{"compound": "wurtzite aluminum nitride", "space_group": "P63mc, No. 186", "system": "Ge substituting for N (Ge_N), net spin 2 μB at charge +1 and 1 μB at charge 0", "method": "r2SCAN", "mass-weighted displacement ΔQ between the charge states (+1/0) [amu^½ Å]": 1.70, "largest displacement of an atom between the charge states (+1/0) [Å]": 0.21}
{"compound": "beta-silicon nitride", "system": "Bi substituting for Si (Bi_Si), net spin 0 μB at charge -1 and 1 μB at charge -2", "method": "HISS", "remark": "it has rearranged away from the named sites", "mass-weighted displacement ΔQ between the charge states (-1/-2) [amu^½ Å]": 3.10, "largest displacement of an atom between the charge states (-1/-2) [Å]": 0.19}
{"compound": "monoclinic hafnium oxide", "system": "Os substituting for Hf (Os_Hf), net spin 0 μB at charge -2 and 1 μB at charge -3", "method": "r2SCAN", "remark": "one charge is never the lowest (negative U)", "mass-weighted displacement ΔQ between the charge states (-2/-3) [amu^½ Å]": 17.87, "largest displacement of an atom between the charge states (-2/-3) [Å]": 1.23}
{"compound": "α-alumina", "space_group": "R-3c, No. 167", "system": "missing Al atom (V_Al), net spin 2 μB at charge -1 and 1 μB at charge -2, in a metastable form at charge -1", "method": "r2SCAN", "remark": "less sure for a partly filled level", "mass-weighted displacement ΔQ between the charge states (-1/-2) [amu^½ Å]": 0.94, "largest displacement of an atom between the charge states (-1/-2) [Å]": 0.09}
{"compound": "alpha-quartz silica", "space_group": "P3221, No. 154", "system": "As substituting for O (As_O), net spin 1 μB at charge +2 and 0 μB at charge +1, in a metastable form at charge +1", "method": "HISS", "remark": "it has rearranged away from the named sites; a lower state was found", "mass-weighted displacement ΔQ between the charge states (+2/+1) [amu^½ Å]": 2.20, "largest displacement of an atom between the charge states (+2/+1) [Å]": 0.14}
{"compound": "4H-silicon carbide", "space_group": "P63mc, No. 186", "system": "Pt substituting for Si (Pt_Si), on the hexagonal site of Si, net spin 3 μB at charge -1 and 2 μB at charge -2", "method": "r2SCAN", "mass-weighted displacement ΔQ between the charge states (-1/-2) [amu^½ Å]": 0.73, "largest displacement of an atom between the charge states (-1/-2) [Å]": 0.07}
{"compound": "c-silicon", "system": "Cr interstitial (Cr_i), net spin 5 μB at charge +1 and 4 μB at charge 0", "method": "HSE06", "remark": "one charge would lose its carrier to a band; depends on the cell's size", "mass-weighted displacement ΔQ between the charge states (+1/0) [amu^½ Å]": 0.40, "largest displacement of an atom between the charge states (+1/0) [Å]": 0.02}
{"compound": "wurtzite gallium nitride", "system": "O interstitial (O_i), net spin 1 μB at charge -1 and 0 μB at charge -2, in a metastable form at charge -1", "method": "DD-r²SCAN", "remark": "one charge is never the lowest (negative U)", "mass-weighted displacement ΔQ between the charge states (-1/-2) [amu^½ Å]": 2.72, "largest displacement of an atom between the charge states (-1/-2) [Å]": 0.24}
{"compound": "monoclinic zirconia", "space_group": "P21/c, No. 14", "system": "Te substituting for O (Te_O), on the O site with 4 Zr neighbours at a mean 2.21 Å, net spin 1 μB at charge +5 and 0 μB at charge +4, in a metastable form at charge +5", "method": "HISS", "remark": "it has rearranged away from the named sites; one charge is never the lowest (negative U); an unsure charge correction", "mass-weighted displacement ΔQ between the charge states (+5/+4) [amu^½ Å]": 3.27, "largest displacement of an atom between the charge states (+5/+4) [Å]": 0.21}
{"compound": "InGaZnO4", "space_group": "P2/m", "system": "vacancy of O, with its cations ordered, on the O site with 1 Ga + 3 In neighbours at a mean 2.15 Å, net spin 0 μB at charge +2 and 1 μB at charge +1, in a metastable form at charge +1", "method": "DD-r²SCAN", "remark": "one charge is never the lowest (negative U)", "mass-weighted displacement ΔQ between the charge states (+2/+1) [amu^½ Å]": 3.83, "largest displacement of an atom between the charge states (+2/+1) [Å]": 0.27}